SevenNet-0+D3(BJ) (machine-learned potential) run on MnAg2SeO6 (R3, no. 146) finished: shear modulus (VRH average) = 22.25 GPa, VRH Young's modulus = 62.07 GPa, second-order elastic constant C11 = 180.4 GPa, second-order elastic constant C12 = 92.79 GPa, second-order elastic constant C13 = 59.30 GPa, second-order elastic constant C33 = 126.0 GPa
MACE-MPA-0 (machine-learned potential) run on La4VP2Se (P2/m) (remark: not the ground state) finished: shear modulus (VRH average) = 31.39 GPa, VRH Young's modulus = 80.24 GPa, Voigt-Reuss-Hill Poisson ratio ν_VRH = 0.278, longitudinal sound velocity vl (polycrystalline) = 4.338 km/s, transverse elastic wave velocity in the polycrystal = 2.404 km/s, ΘD (elastic) = 260.8 K
SevenNet-0 (machine-learned potential) run on TlSbF4 (C2) (remark: doubtful: it relaxed to a cell whose proportions differ from the given one's by over 8%) finished: shear modulus (VRH average) = 5.59 GPa, VRH Young's modulus = 14.53 GPa, Voigt-Reuss-Hill Poisson ratio ν_VRH = 0.298, longitudinal sound velocity vl (polycrystalline) = 1.930 km/s, transverse elastic wave velocity in the polycrystal = 1.035 km/s, ΘD (elastic) = 124.1 K
SevenNet-0 (machine-learned potential) run on Pd12VNb2 (I4/m, no. 87) finished: shear modulus (VRH average) = 36.68 GPa, VRH Young's modulus = 103.0 GPa, second-order elastic constant C11 = 211.7 GPa, second-order elastic constant C12 = 149.8 GPa, second-order elastic constant C13 = 169.2 GPa, second-order elastic constant C33 = 198.1 GPa
MACE-MPA-0 (machine-learned potential) run on Na2CsAs (Pmmn, no. 59) finished: shear modulus (VRH average) = 6.90 GPa, VRH Young's modulus = 17.72 GPa, Voigt-Reuss-Hill Poisson ratio ν_VRH = 0.284, longitudinal sound velocity vl (polycrystalline) = 2.717 km/s, transverse elastic wave velocity in the polycrystal = 1.491 km/s, ΘD (elastic) = 152.8 K
PET-OMAD-S (machine-learned potential) run on Ga6ZrMg (Cm, no. 8) finished: shear modulus (VRH average) = 27.85 GPa, VRH Young's modulus = 75.01 GPa, highest zone-center phonon frequency of the computed cell = 258.8 cm⁻¹, ΔE relative to the P4/mmm configuration = -1.197 meV atom⁻¹, Voigt-Reuss-Hill Poisson ratio ν_VRH = 0.347, longitudinal sound velocity vl (polycrystalline) = 4.253 km/s
MACE-MPA-0 (machine-learned potential) run on CdSn3S2Se2 (R-3m, no. 166) finished: shear modulus (VRH average) = 16.80 GPa, VRH Young's modulus = 45.80 GPa, second-order elastic constant C11 = 70.19 GPa, second-order elastic constant C12 = 45.73 GPa, second-order elastic constant C13 = 47.50 GPa, second-order elastic constant C33 = 81.59 GPa
PET-OMat-S (machine-learned potential) run on InGaSb2 (P-4m2) finished: shear modulus (VRH average) = 17.72 GPa, VRH Young's modulus = 47.43 GPa, Voigt-Reuss-Hill Poisson ratio ν_VRH = 0.338, longitudinal sound velocity vl (polycrystalline) = 3.288 km/s, transverse elastic wave velocity in the polycrystal = 1.625 km/s, ΘD (elastic) = 182.2 K
PBEsol run on ordered TiFeRhGa0.5Al0.5 (P-4m2, no. 115) finished: shear modulus (VRH average) = 116.6 GPa, VRH Young's modulus = 296.7 GPa, second-order elastic constant C11 = 373.3 GPa, second-order elastic constant C12 = 134.1 GPa, second-order elastic constant C13 = 142.2 GPa, second-order elastic constant C33 = 365.6 GPa
MACE-MPA-0 (machine-learned potential) run on Ti3CoPt2Si3 (P3m1) finished: shear modulus (VRH average) = 24.23 GPa, VRH Young's modulus = 68.49 GPa, second-order elastic constant C11 = 190.2 GPa, second-order elastic constant C12 = 116.3 GPa, second-order elastic constant C13 = 107.8 GPa, second-order elastic constant C33 = 152.1 GPa
GFN1-xTB (tight binding) run on CdPd7 (Fm-3m, no. 225) finished: shear modulus (VRH average) = 20.07 GPa, VRH Young's modulus = 57.12 GPa, second-order elastic constant C11 = 139.0 GPa, second-order elastic constant C12 = 115.5 GPa, second-order elastic constant C44 = 28.76 GPa, Voigt-Reuss-Hill Poisson ratio ν_VRH = 0.423
SevenNet-l3i5 (machine-learned potential) run on Cu9Se8 (Fm-3m, no. 225) finished: shear modulus (VRH average) = 7.21 GPa, VRH Young's modulus = 20.78 GPa, second-order elastic constant C11 = 62.18 GPa, second-order elastic constant C12 = 56.14 GPa, second-order elastic constant C44 = 12.75 GPa, Voigt-Reuss-Hill Poisson ratio ν_VRH = 0.440